tetragonal AlAuTe₂ (I-42d) | PET-OMat-S (machine-learned potential) (remark: without LO-TO splitting) | maximum zone-center phonon frequency (no LO-TO splitting): 292 cm^-1
PbPr2Sc2O7 (I4/mmm), at 6 GPa | GGA-PBEsol | change in cell volume: -3.705 %